{"compound": "RhPd₃Te₆", "space_group": "R3, rhombohedral", "system": "Fe dopant on a Pd site (FePd) (site 2 of 3), 1 in 12", "method": "r2SCAN", "spin polarisation of the electronic states near the Fermi level [%]": -4.81, "cell spin magnetic moment [Bohr magnetons]": 2.323, "largest atomic spin magnetic moment [Bohr magnetons]": 2.399}
{"compound": "In₂AlP₃", "space_group": "C222₁, orthorhombic", "system": "Hg dopant on an In site (HgIn) (site 1 of 2), 1 in 8", "method": "r2SCAN", "lattice parameter a [Å]": 5.747, "lattice constant b [Å]": 17.22, "unit-cell edge length c [Å]": 5.766, "average nearest-neighbor distance at the 4-coordinate dopant site [Å]": 2.558, "relative change in volume per atom [%]": -0.228}